First-principles data

Formula	Symmetry	System	measured	Method	Result
triclinic Al2(C8H22N2)(PO4)2F2	#2	-	-	r2SCAN+D4	ρ_calc 1.67 g/cm^3; E_hull (compound itself excluded from the hull) 63 meV per atom
tetragonal Ta-W compound Ta5W2	#139	(001)-oriented surface	-	r2SCAN meta-GGA	surface energy per unit area 3.0 J m⁻²
rhombohedral yttrium bismuth telluride Y4Bi3Te	#166	-	-	rev-vdW-DF2	ρ_calc 7.55 g/cm^3; E_hull (compound itself excluded from the hull) 11 meV per atom; electronic density of states at the Fermi level N(EF) 0.27 per eV per atom
Bi2InS4	R-3m	(0001) surface	-	r2SCAN+rVV10	surface energy per unit area 0.1 J m⁻²
Sc3Cu	Pnma	-	-	r2SCAN meta-GGA	total magnetic moment per atom 0.0 μB/atom
monoclinic MgWO4	-	-	-	perturbation theory (r2SCAN)	ε_inf specified in the AMSET settings 4.1
tetragonal Cu2BeSiTe4	#121	gap: HSE06, wavelength: 589, thickness: 500	-	an independent-particle absorption spectrum with spin-orbit coupling (r2SCAN, with HSE06's shift)	calculated blueshift of the optical absorption onset from the electronic band gap, spin–orbit effects included 0.35 eV; index of refraction at λ = 589 nm with spin–orbit interaction 3.22; birefringence Δn at 589 nm including spin-orbit coupling 0.444
Ba2YReO6	Fm-3m	j: 0.1, double counting: following, bands: r2scan, kelvin: 600	-	r2SCAN+DMFT at 600 K with J = 0.1 eV	relative resistivity variation (assumed scattering rate 1/τ → 0.1/τ) 34 %; paramagnetic-state electron thermal conductivity at 600 K from dynamical mean-field theory 1.5 W m-1 K-1
L21 YAu2In	-	-	-	r2SCAN meta-GGA	bulk modulus B 102 GPa
hexagonal barium platinum germanide Ba2PtGe3	#191	-	-	r2SCAN meta-GGA	bulk modulus B 56 GPa
chalcopyrite ZnSiAs2	I-42d	-	band gap = 1.74 eV (chalcopyrite, 300 K), smallest direct gap = 2.12 eV (chalcopyrite, 300 K, A transition, pseudodirect material)	QSGW with the vertex	Eg (QSGW with vertex corrections) 2.03 eV; minimum direct band gap from QSGW with vertex corrections 2.03 eV
cubic manganese scandium oxide Mn2Sc2O7	#227	(110)-oriented surface	-	r2SCAN meta-GGA	valence band maximum below the vacuum level 6.2 eV